{"formula": "intermetallic MnPt4CoNi3", "sg": "Imm2", "case": "ε_biax = +1% in the (001) plane", "xc": "PBEsol", "volume [Å³ per atom]": 13.0}
{"formula": "C10O10Mn2", "sg": "C2/c", "case": "on the lattice of C10O10Tc2", "xc": "HSE12s", "theoretical band gap [eV]": 3.76}
{"formula": "intermetallic PtCuAl2", "sg": "Imm2", "xc": "MS-PBEl", "volume [Å³ per atom]": 14.1}
{"formula": "Mo2Re2FeCoGa2", "sg": "P-4m2", "xc": "PET-OMat-S (machine-learned potential)", "shear modulus (Hill average) [GPa]": 64.48, "Young's modulus (Hill average) [GPa]": 176.6, "elastic constant C11 [GPa]": 326.0, "elastic constant C12 [GPa]": 153.1, "elastic constant C13 [GPa]": 197.2, "elastic constant C33 [GPa]": 280.1}
{"formula": "GdCuSTe", "sg": "R-3m", "case": "+1% uniaxial strain along [0001]", "xc": "EV93", "hole mass (harmonic mean over directions) [m_e]": 0.583, "largest spin moment on one atom [μB]": 6.737}
{"formula": "intermetallic Pt2NiGa", "sg": "P4/mmm", "xc": "PBEsol", "remark": "without LO-TO splitting", "top optical phonon [cm⁻¹]": 234}
{"formula": "intermetallic Ca2Au2Cd3", "sg": "C2/m", "xc": "PET-MAD-S 1.6 (machine-learned potential)", "remark": "without LO-TO splitting", "top optical phonon [cm⁻¹]": 181}
{"formula": "RbGaBr6", "sg": "P1", "xc": "r²SCAN", "bulk modulus [GPa]": 6}